First-principles data

Within r2SCAN+SOC, a neutral native indium interstitial (In_{i}) in La-Y-In compound La12Y3In (P4/mmm) (32-atom supercell, elemental reference states) (remark: doubtful: it includes the strain energy of another functional's geometry) is found to have an E_f of -0.09 eV. A neutral silver vacancy (V_{Ag}) in Ta-Ag-Al compound Ta2AgAl3 (P63/mmc) (36-atom supercell, elemental reference states) was studied in r2SCAN+SOC (remark: doubtful: it includes the strain energy of another functional's geometry), where its E_f equals 0.76 eV. Within DFT (LDA), a neutral Cu vacancy in AgCuSnTe3 (P21/m) (24-atom cell, from the pure elements) (remark: doubtful: it includes the strain energy of another functional's geometry) is found to have an E_f of 0.61 eV. Neutral antisite scandium on the platinum sublattice (Sc_{Pt}) (5-fold site) in scandium platinum copper silicide (Sc2Pt3CuSi4) (P-4m2) (40-atom supercell, elemental reference states) was studied in DFT-PBEsol, where its E_f equals 2.88 eV. Within hybrid DFT (HSE06), a neutral palladium vacancy (V_{Pd}) in Zr-Ir-Pd compound ZrIr2Pd (P4/mmm) (32-atom supercell, elemental reference states) (remark: doubtful: it includes the strain energy of another functional's geometry) is found to have an E_f of 3.15 eV. A neutral silver vacancy (V_{Ag}) (next to 6 Ag and 6 Al) in Ag-Al compound Ag5Al4 (I4/mmm) (Al-rich limit, 27-atom supercell) was studied in MACE-MPA-0 (machine-learned potential), where its E_f equals 0.49 eV. Within MS-B86bl, a neutral S-on-Se antisite (next to 3 W) in TaWS2Se2 (P3m1) (24-atom cell, from the pure elements) (remark: doubtful: it includes the strain energy of another functional's geometry) is found to have an E_f of -0.31 eV. Within DFT-PBEsol, neutral antisite lanthanum on the iron sublattice (La_{Fe}) in lanthanum iron cobalt boride (LaFeCoB2) (I-4m2) (25-atom supercell, elemental reference states) is found to have an E_f of 5.41 eV. A neutral native tungsten interstitial (W_{i}) in WMo3S2Te6 (Imm2) (24-atom supercell, elemental reference states) was studied in TM (remark: doubtful: it includes the strain energy of another functional's geometry), where its E_f equals 3.98 eV. Within hybrid DFT (HSE06), a neutral calcium vacancy (V_{Ca}) in strontium calcium gallium germanide (Sr2CaGa2Ge2) (Immm) (35-atom supercell, elemental reference states) (remark: doubtful: it includes the strain energy of another functional's geometry) is found to have an E_f of 2.63 eV. Within MACE-MPA-0 (machine-learned potential), a neutral gallium vacancy (V_{Ga}) in scandium gallium oxide (Sc3GaO) (P63/mmc) (30-atom supercell, elemental reference states) is found to have an E_f of 3.71 eV. Within SevenNet-l3i5 (machine-learned potential), neutral fluorine in an interstitial position (F_{i}) in tin germanide (SnGe2) (Pmm2) (Sn-rich limit, 24-atom supercell) is found to have an E_f of -2.27 eV.